## Ni2Al (space group I4/mcm), at 8 GPa
r²SCAN-L results
average DOS within approximately ±0.2 eV of the Fermi level: 0.599 states/eV per atom

## Sc2Pd2CuAu intermetallic (space group Amm2)
r²SCAN+SOC results
formation enthalpy: -0.73 eV per atom

## Y2S2Se (space group Immm)
PET-OMat-S+D3(BJ) (machine-learned potential) results
V/N: 26.7 A^3/atom

## Cr5Ru3 (space group P4/mmm)
MACE-MPA-0 (machine-learned potential) results
V/N: 12.7 A^3/atom

## TaVSn2 intermetallic (space group I4mm), at 1 gigapascals
GGA-PBEsol results
lowest zone-center optical phonon frequency (negative if imaginary): 68.92 1/cm

## Sn2GeSe3 (space group P3m1), +0.8% (11-20) biaxial strain
MACE-MPA-0 (machine-learned potential) results
remark: doubtful
energy relative to the unstrained structure: 0.685 meV per atom
half-trace of the in-plane stress tensor (compression negative): 0.412 GPa

## cubic titanium(IV) sulfide, -1.5% (110) biaxial strain
HSE results
energy relative to the unstrained structure: 4.322 meV per atom
half-trace of the in-plane stress tensor (compression negative): -1.972 GPa

## ordered Si0.5Sn0.5 (space group P3m1), +1.2% (10-10) biaxial strain
OFR2 results
average DOS within approximately ±0.2 eV of the Fermi level: 0.180 states/eV per atom

## Pd4AgGaP (palladium silver gallium phosphide) (space group P4/mmm)
PET-OMat-S (machine-learned potential) results
Hill-averaged shear modulus GH: 49.60 GPa
isotropic Young's modulus in the Voigt–Reuss–Hill (VRH) scheme: 133.5 GPa
elastic stiffness c11: 193.1 GPa
elastic stiffness c12: 139.1 GPa
elastic stiffness c13: 102.1 GPa
elastic stiffness c33: 221.1 GPa

## KPbSeI (space group R3m)
PET-MAD-S 1.6 (machine-learned potential) results
formation enthalpy: -1.20 eV per atom

## Ag2HgGeS2Te2 (space group C2)
GGA-PBEsol results
V/N: 26.2 A^3/atom

## BaAuGa2Al intermetallic (space group I-4m2)
DFT-LDA results
V/N: 21.3 A^3/atom